compound & case & functional & remark & activation free energy at 25 °C (largest rise from the reactants or any earlier minimum) [kJ mol⁻¹] & log10(k$_{Eyring}$/s⁻¹) per bond at 25 °C with 1 mol/L etchant \\
\hline
aqueous cleavage of the Si-C bond of SiF3-C≡CH (a cluster model of a low-k film, as made or after a plasma) by OH⁻ & 3 added explicit waters, c(etchant) = 1 mol/L, along the associative path & r²SCAN-D4/SMD//B3LYP-D4 & this method missed its lab check & 79.1 & -1.1 \\